DFT results

## amorphous HfO₂ with 6.7 OH per 100 Å² of surface, full inhibitor layer of hexafluoroacetylacetone (enol) (bound by Hhfac + OH* → C5HO2F6* + H2O), 1.19 nm² cell, 2.5 molecules per nm²
ωB97M-V//r²SCAN+rVV10 results
remark: r2SCAN+rVV10 missed its lab check on layers' densities and losses; one patch of a glass that a learned potential made
mean ΔEr per molecule: -0.95 eV
reaction energy for reinstating the most weakly bound molecule in the layer: -0.92 eV

## amorphous SiO₂ with Si-bound CH₃ groups at an areal density of 4.1 nm⁻², full inhibitor layer of aniline (bound by aniline → C6H6N* + H*, opening a bond of the surface), 1.45 nm² cell, 2.8 molecules per nm²
rev-vdW-DF2//r²SCAN+rVV10 results
remark: r2SCAN+rVV10 missed its lab check on layers' densities and losses; one patch of a glass that a learned potential made; sensitive to the site; the slab may have a lower form; this layer may not form
mean ΔEr per molecule: -0.60 eV
reaction energy for reinstating the most weakly bound molecule in the layer: -0.09 eV

## bare Mo(110), full inhibitor layer of diethyl sulfide (bound by Et2S → C2H5S* + C2H5*), 1.54 nm² cell, 2.6 molecules per nm²
rev-vdW-DF2//r²SCAN+rVV10 results
remark: r2SCAN+rVV10 missed its lab check on layers' densities and losses
mean ΔEr per molecule: -3.16 eV
reaction energy for reinstating the most weakly bound molecule in the layer: -2.90 eV

## pristine TiN(100), full inhibitor layer of ethanol (bound by EtOH → C2H5O* + ½ H2), 1.78 nm² cell, 6.7 molecules per nm²
r²SCAN+rVV10 results
remark: this method missed its lab check on layers' densities and losses
mean ΔEr per molecule: -1.51 eV
reaction energy for reinstating the most weakly bound molecule in the layer: -1.42 eV

## beta-Si₃N₄ (0001) with 6.0 OH and 6.0 NH groups per nm², full inhibitor layer of bis(dimethylamino)dimethylsilane (bound by SiMe2(NMe2)2 + H* → SiC4H12N* + C2H7N), 1.50 nm² cell, 2.0 molecules per nm²
ωB97M-V//r²SCAN+rVV10 results
remark: r2SCAN+rVV10 missed its lab check on layers' densities and losses; the slab has a lower form
mean ΔEr per molecule: -1.26 eV
reaction energy for reinstating the most weakly bound molecule in the layer: -1.43 eV

## amorphous Al₂O₃ with 7.2 OH per 100 Å² of surface, full inhibitor layer of (3-aminopropyl)triethoxysilane (bound by APTES + OH* → SiC9H22NO3* + H2O), 1.11 nm² cell, 2.7 molecules per nm²
HSE06-D3(BJ)//r²SCAN+rVV10 results
remark: r2SCAN+rVV10 missed its lab check on layers' densities and losses; another form of the layer is likelier; one patch of a glass that a learned potential made; some protons have moved; the full layer is unfavourable at 200 °C and 100 Pa; the slab has a lower form
mean ΔEr per molecule: -0.58 eV
reaction energy for reinstating the most weakly bound molecule in the layer: -0.24 eV

## clean (111) surface of copper, full inhibitor layer of methoxytrimethylsilane (bound by SiMe3(OMe) → SiC4H11O* + ½ H2), 1.48 nm² cell, 2.7 molecules per nm²
r²SCAN+rVV10 results
remark: this method missed its lab check on layers' densities and losses; the full layer is bonded otherwise than a lone molecule; the full layer is unfavourable at 200 °C and 100 Pa; this layer may not form
mean ΔEr per molecule: -0.07 eV
reaction energy for reinstating the most weakly bound molecule in the layer: -0.05 eV

## clean (0001) surface of ruthenium, full inhibitor layer of ethanol (bound by EtOH → C2H5O* + ½ H2), 1.57 nm² cell, 5.7 molecules per nm²
r²SCAN+rVV10 results
remark: this method missed its lab check on layers' densities and losses
mean ΔEr per molecule: -0.89 eV
reaction energy for reinstating the most weakly bound molecule in the layer: -0.67 eV

## clean (110) surface of tungsten, full inhibitor layer of phenol (bound by phenol → C6H5O* + ½ H2), 1.48 nm² cell, 2.7 molecules per nm²
RPBE//r²SCAN+rVV10 results
remark: r2SCAN+rVV10 missed its lab check on layers' densities and losses
mean ΔEr per molecule: -0.96 eV
reaction energy for reinstating the most weakly bound molecule in the layer: 0.15 eV